DFT results

Q: What does r2SCAN, with a core hole give for rhombohedral KHf4Se8 (R-3m) (element: Se)?
A: The site-averaged selenium 3d5/2 XPS binding energy calculated with a core hole is 54.20 eV and the ΔEB of Se 3d5/2 (max − min over sites) is 0.14 eV.